* USn (Pm-3m): PBEsol enthalpy of formation 0.27 eV per atom
* Hg3Zn3SSe5 (P3m1), +3.6% biaxial strain in the (0001) plane: HSE12s theoretical band gap 0.75 eV
* TaCu2Al (P4/mmm): HSE06 lowest optical-branch frequency at the BZ center (negative for an imaginary mode) 133.2 1/cm
* Ge$_6$SSe$_3$Te$_2$ (P3m1), +3% biaxial strain in the (0001) plane: PBEsol strain energy 12.93 meV per atom, average in-plane normal stress (+ tensile, − compressive) 3.055 GPa
* YMnFeGe$_2$ (I-4m2): HSE06 theoretical band gap 0.00 eV
* ordered Li$_3$As$_{0.5}$Sb$_{0.5}$ (P-6m2): HSEsol theoretical band gap 0.82 eV
* CaCdOS (P63mc): PBEsol+D3(BJ) lowest optical-branch frequency at the BZ center (negative for an imaginary mode) 49.95 1/cm
* L12 trinickel silicide, -2% biaxial strain in the (110) plane: LDA DOS within ~0.2 eV of E$_F$ 0.503 states/eV per atom, average band velocity magnitude at E$_F$ 1.593 10⁵ m/s, strain energy 12.54 meV per atom, average in-plane normal stress (+ tensile, − compressive) -10.02 GPa
* Ba$_3$ZrTi$_2$O$_9$ (Amm2), -0.5% biaxial strain in the (001) plane: PET-OMat-S+D3(BJ) (machine-learned potential) mean atomic volume 13.5 Å^3/atom
* antiperovskite Ti$_3$InN, -1% biaxial strain in the (001) plane: PBEsol mean atomic volume 14.3 Å^3/atom
* ordered NbW$_{0.25}$Mo$_{0.75}$ (I4/mmm), I4/mmm order with 50% unlike pairs: PET-MAD-S 1.6 (machine-learned potential) mean atomic volume 16.9 Å^3/atom
* VMoCl$_6$ (R-3): LDA magnetic moment per atom 0.29 Bohr magnetons per atom